Simulation summary

Q: What does r2SCAN+SOC give for germanium substituting for tin (GeSn) (site 3 of 3) in BiMg₆Sn₅ (space group C2/m, no. 12) (1 in 10)?
A: The substitution energy is 0.2 eV.

Q: What does DFT (r2SCAN) give for Zr substituting for Fe in ε-FeSi (space group P213) (1 in 32) (remark: doubtful: the cells may be in different spin or electronic states, so their differences needn't come from the stated change)?
A: The substitution energy is 0.8 eV.

Q: What does r2SCAN-L give for mercury substituting for zinc (HgZn) in LaMg₂Zn₃ (space group P6/mmm, no. 191) (1 in 18) (remark: doubtful: it includes the strain energy of another functional's geometry)?
A: The substitution energy is 0.0 eV.

Q: What does DFT (PBEsol) give for hafnium substituting for titanium (HfTi) in AlCoPtTi (space group I-4m2, no. 119) (1 in 8)?
A: The substitution energy is 0.2 eV.

Task: estimate the PET-OMat-S (machine-learned potential) result for Nb substituting for Ga in TlSe-type InGaTe2 (space group I4/mcm) (1 in 8).
Answer: substitution energy 1.2 eV

Task: estimate the DFT (r2SCAN) result for Cl substituting for N in Ba2CoAgN (space group P4/mmm) (1 in 6).
Answer: substitution energy -0.6 eV

Task: estimate the DFT (r2SCAN) result for lead substituting for tin (PbSn) in AuPd₂SbSn (space group P3m1, no. 156) (1 in 6).
Answer: substitution energy 0.4 eV

Task: estimate the r2SCAN+rVV10 result for silver substituting for magnesium (AgMg) (site 5 of 7) in AlMg₁₄Zr (space group Amm2, no. 38) (1 in 28).
Answer: substitution energy -0.3 eV

Q: What does WC give for Pt substituting for Ti in cubic SrTiO3 (space group Pm-3m) (1 in 8) (remark: doubtful: it includes the strain energy of another functional's geometry)?
A: The substitution energy is 8.3 eV.

Task: estimate the DFT (r2SCAN) result for lead substituting for copper (PbCu) in Al₃Cu₂ (space group P-3m1, no. 164) (1 in 12).
Answer: substitution energy 3.7 eV

Task: estimate the DFT (LDA) result for platinum substituting for cobalt (PtCo) in Co₂HfSi₂ (space group I4/mmm, no. 139) (1 in 10) (remark: doubtful: it includes the strain energy of another functional's geometry).
Answer: substitution energy 0.2 eV

Task: estimate the hybrid DFT (HSE06) result for germanium substituting for gold (GeAu) in L10 AuCu (1 in 16) (remark: doubtful: it relaxed to a cell whose proportions differ from the given one's by over 8%).
Answer: substitution energy 0.4 eV

Task: estimate the PET-MAD-S 1.6 (machine-learned potential) result for mercury substituting for cadmium (HgCd) in CdCu₂Se₄Si (space group Pmn2₁, no. 31) (1 in 4).
Answer: substitution energy 1.0 eV

Task: estimate the DFT (LDA) result for iodine substituting for sulfur (IS) (site 1 of 2) in a sheet of Pt₃S₄SeTe (1 in 16) (remark: doubtful: it includes the strain energy of another functional's geometry).
Answer: substitution energy 0.5 eV

Task: estimate the SOGGA result for Ni substituting for Ir in IrCoPt (space group I4mm) (1 in 18) (remark: doubtful: it includes the strain energy of another functional's geometry).
Answer: substitution energy -0.1 eV

Task: estimate the PET-OMat-S (machine-learned potential) result for sulfur substituting for chlorine (SCl) in ClH₂LiO (space group Pmma, no. 51) (1 in 8).
Answer: substitution energy 3.1 eV

Q: What does hybrid DFT (HSE06) give for Au substituting for Ag in MgAg2In (space group Fm-3m) (1 in 16) (remark: doubtful: it includes the strain energy of another functional's geometry)?
A: The substitution energy is -0.5 eV.

Q: What does hybrid DFT (HSE06) give for antimony substituting for phosphorus (SbP) (6-fold site) in HfP₂Sr (space group R3m, no. 160) (1 in 14)?
A: The substitution energy is 1.4 eV.

Q: What does SevenNet-l3i5 (machine-learned potential) give for chlorine substituting for oxygen (ClO) (site 1 of 9) in AlGaO₃ (space group Cm, no. 8) (1 in 27)?
A: The substitution energy is 5.8 eV.

Task: estimate the DFT (PBEsol) result for zinc substituting for aluminum (ZnAl) in AlNb₂ (space group I4/mcm, no. 140) (1 in 16).
Answer: substitution energy 0.4 eV

Q: What does DFT (r2SCAN) give for phosphorus substituting for nitrogen (PN) in K₃N (space group P6₃/mcm, no. 193) (1 in 6)?
A: The substitution energy is -2.1 eV.

Q: What does PET-OMat-S (machine-learned potential) give for Sb substituting for Cu (site 1 of 2) in Cu3AsS4 (space group Pmn21) (1 in 12)?
A: The substitution energy is 1.5 eV.

Task: estimate the DFT (r2SCAN) result for Si substituting for Al in RuCu3Al8 (space group Pm-3m) (1 in 32).
Answer: substitution energy 0.2 eV

Q: What does BEEF-vdW give for copper substituting for nickel (CuNi) in NiPtRh₂ (space group P4/mmm, no. 123) (1 in 8) (remark: doubtful: it includes the strain energy of another functional's geometry)?
A: The substitution energy is 0.1 eV.

Task: estimate the OFR2 result for Ge substituting for Sn in Hf2Sn (space group I4/mcm) (1 in 8).
Answer: substitution energy -1.0 eV

Task: estimate the DFT (LDA) result for Bi substituting for S (site 3 of 3) in Zn5S3Te2 (space group R3m) (1 in 12) (remark: doubtful: it includes the strain energy of another functional's geometry).
Answer: substitution energy 2.9 eV

Q: What does hybrid DFT (HSE06) give for Ge substituting for Sn in Sr2SnO4 (space group P42/ncm) (1 in 4)?
A: The substitution energy is -0.1 eV.

Task: estimate the DFT (LDA) result for tungsten substituting for titanium (WTi) in ordered Hf₀.₅Ti₀.₅Zn (space group P4/mmm, no. 123) (1 in 8) (remark: doubtful: it includes the strain energy of another functional's geometry).
Answer: substitution energy 1.7 eV

Q: What does r2SCAN+D3(BJ)-ATM give for Sb substituting for Ti in Ruddlesden–Popper Sr3Ti2O7 (space group I4/mmm) (1 in 8)?
A: The substitution energy is 6.5 eV.

Task: estimate the DFT (PBEsol) result for zirconium substituting for tin (ZrSn) in O₄Sn₂Ti (space group P4₂/mbc, no. 135) (1 in 8) (remark: doubtful).
Answer: substitution energy -1.9 eV

Task: estimate the vdW-DF3-opt1 result for gold substituting for copper (AuCu) in CaCuY₂ (space group P4/mmm, no. 123) (1 in 8) (remark: doubtful: it includes the strain energy of another functional's geometry).
Answer: substitution energy -1.2 eV

Q: What does DFT (PBEsol) give for aluminum substituting for germanium (AlGe) in stannite CdCu₂GeSe₄ (1 in 4)?
A: The substitution energy is -1.3 eV.